Simulation summary

indium diffusion along the Σ5 (310)[001] symmetric tilt grain boundary in fcc rhodium | RPBE (remark: the same calculation in r2SCAN missed its lab check) | segregation energy referenced to the solute's lowest-energy site in bulk Rh (negative values favor segregation): -0.68 eV